First-principles data

| formula | case | theory | remark | result |
|---|---|---|---|---|
| α-cristobalite SiO2(101) with 4.9 single silanols per nm², then modified (added HCl: 3.7 per nm²) | recoil ejection of HCl from the surface, kick along the outward normal to the group HCl as a whole, which has no covalent bonds to the surface and whose Cl is outermost, 1.63 nm² cell at 0 K | RPBE on r2SCAN geometries | not checked against measurements | frozen-atom removal energy (to take neutral HCl far away with every atom frozen) 0.53 eV |
| otherwise H-covered Si0.5Ge0.5(001)-2×1, strained to the lattice of Si (−2.0%) | reaction Si2H6(g) → SiH3* + SiH3* (dissociative adsorption) at the two atoms of one dimer (bare Ge and bare Ge), 2.36 nm² cell | transition-state theory on r2SCAN+rVV10 | this method missed its lab check on barriers; one random arrangement of the alloy | log10 of the rate constant of crossing the barrier in s⁻¹ (from the adsorbed state, 800 °C) 9.6; log10 of the rate constant of crossing the barrier in s⁻¹ (from the adsorbed state, 1000 °C) 9.9 |
| gaseous W(CO)5(PH3)⁺ | doublet, cation of: pentacarbonyl(phosphine)tungsten | ωB97X-D3(BJ) | - | highest Hirshfeld spin population on one carbonyl ligand 0.11; Hirshfeld spin population on the phosphine ligand 0.05 |
| β-Ga2O3 (space group C2/m) doped with 3.2×10²¹ cm⁻³ Ti (8.33% substitution on the Ga sublattice) | periodic array of neutral dopants, site beside 6 O, at the undoped r2SCAN lattice, no spin-orbit coupling | r2SCAN meta-GGA | not checked against measurements; dopant states pin the Fermi level, so the carrier count is an estimate | share of the conduction band edge on Ti 16 %; spin splitting of the conduction band edge (minority minus majority) 0.072 eV |
| Ge (Fd-3m) with B on 0.463% of the Ge sites (2.0×10²⁰ cm⁻³) | periodic array of neutral dopants, at the undoped r2SCAN lattice, no spin-orbit coupling, conduction band edge taken at L | LAK on r2SCAN geometries | not checked against measurements | shift of the valence band edge on doping (aligned at the host's cores) 0.020 eV; spectral weight kept by the valence band edge 100 %; share of the valence band edge on B 0.5 %; shift of the conduction band edge on doping (aligned at the host's cores) 0.008 eV; spectral weight kept by the conduction band edge 100 %; share of the conduction band edge on B 0.3 % |
| low-density amorphous InGaZnO4 (5.24 g/cm³) | O atom (bonded to 3 In; to 4 In without the defect; 3.17 Å from the defect) at interstitial H (charge -1; as a hydroxyl; nearest metals Ga at 2.5 Å, Zn at 2.5 Å, In at 2.7 Å, Zn at 3.0 Å and In at 3.1 Å) | LAK on r2SCAN geometries | such values missed their lab check; a learned potential made the glass; it may ionize in a larger cell; metals trap two of the electrons, and in HSE06 such forms are almost never as stable as charge +1; includes a lasting rearrangement of the glass | quadrupole coupling C_Q of ¹⁷O 4.84 MHz |
| P42/nmc-phase Hf0.5Zr0.5O2 with 1.56% O-site vacancies left uncompensated | clamped to the polar phase's (111) plane at 0% biaxial strain, in its own lowest orientation, one quasi-random Hf16Zr16O63 cell | r2SCAN+rVV10 | - | mean Born effective charge of Hf 5.36 e; mean Born effective charge of Zr 5.27 e; mean Born effective charge of O -2.70 e |
| gaseous Ru(CO)(PH3) | name: carbonyl(phosphine)ruthenium | ωB97M-V//ωB97X-D3(BJ) | a ground state's spin is unsure | change in the cation's energy on relaxing from the neutral's geometry -0.52 eV; change in the anion's energy on relaxing from the neutral's geometry -0.07 eV |